Compound & System & Theory & Remark & 0 K thermochemical limit for the reaction [eV] \\
\hline
electron-impact cracking of CoCl$_{2}$ gas to CoCl⁺ + Cl + 2e⁻ & - & ωB97M-V//ωB97X-D3(BJ) & not checked against measurements & 12.91 \\
the gas-phase dissociative electron attachment e⁻ + Si(nPr)F3 → SiF3 + nPr⁻ & - & B2GP-PLYP-D3(BJ)//ωB97X-D3(BJ) & not checked against measurements & 4.26 \\
gas-phase dissociative ionization e⁻ + Te(tBu)F → Te(tBu) + F⁺ + 2 e⁻ & - & ωB97M-V//ωB97X-D3(BJ) & not checked against measurements & 21.04 \\
gas-phase dissociative ionization e⁻ + SnMe3(NHtBu) → SnMe2(NHtBu) + CH3⁺ + 2 e⁻ & - & r2SCAN-D4//ωB97X-D3(BJ) & not checked against measurements & 12.66 \\
gas-phase dissociative electron attachment e⁻ + Cu(OH)(Me-amd) → Cu(Me-amd)⁻ (rearranged) + OH & Me-amd: N,N'-dimethylacetamidinato & r2SCAN-D4//ωB97X-D3(BJ) & not checked against measurements; the double hybrid and the other functionals disagree & 2.47 \\
gas-phase dissociative ionization e⁻ + SeCl(NHMe) → Se(NHMe)⁺ + Cl + 2 e⁻ & - & ωB97M-V//ωB97X-D3(BJ) & not checked against measurements & 10.66 \\
the gas-phase dissociative electron attachment e⁻ + SnMe2(NH2)2 → SnMe(NH2)2 + CH3⁻ & - & CCSD(T)//ωB97X-D3(BJ) & not checked against measurements & 2.83 \\
the gas-phase dissociative electron attachment e⁻ + TaCl4(OAc) → TaCl4 + OAc⁻ & - & r2SCAN-D4//ωB97X-D3(BJ) & not checked against measurements & 1.26 \\
the gas-phase ion-pair formation e⁻ + InH2(NMe2) → InH(NMe2)⁺ + H⁻ + e⁻ & - & PBE0-D3(BJ)//ωB97X-D3(BJ) & not checked against measurements & 8.82 \\
gas-phase ion-pair formation e⁻ + AsH2(NHtBu) → AsH2⁻ + NHtBu⁺ (rearranged) + e⁻ & - & r2SCAN-D4//ωB97X-D3(BJ) & not checked against measurements & 6.16 \\
gas-phase ion-pair formation e⁻ + Ta(O)Me3 → Ta(O)Me2⁺ + CH3⁻ + e⁻ & - & r2SCAN-D4//ωB97X-D3(BJ) & not checked against measurements & 10.72 \\
process e⁻ + AlF(NH$_{2}$) → AlF + NH$_{2}$⁻ (dissociative attachment, gas phase) & - & PBE0-D3(BJ)//ωB97X-D3(BJ) & not checked against measurements & 1.85 \\
gas-phase dissociative electron attachment e⁻ + SiCl3(NEtMe) → SiCl3 + NEtMe⁻ & - & PBE0-D3(BJ)//ωB97X-D3(BJ) & not checked against measurements & 3.43 \\
dissociative attachment process e + BFBr$_{2}$ → F + BBr$_{2}$⁻ in the gas phase & - & r2SCAN-D4//ωB97X-D3(BJ) & not checked against measurements & 5.46 \\
gas-phase dissociative electron attachment e⁻ + NiCp(OH) → NiCp + OH⁻ & - & r2SCAN-D4//ωB97X-D3(BJ) & not checked against measurements & 2.73 \\
gas-phase dissociative electron attachment e⁻ + tBuSH → (CH3)2CSH + CH3⁻ & parent molecule: tert-butanethiol & ωB97M-V//ωB97X-D3(BJ) & not checked against measurements & 3.45 \\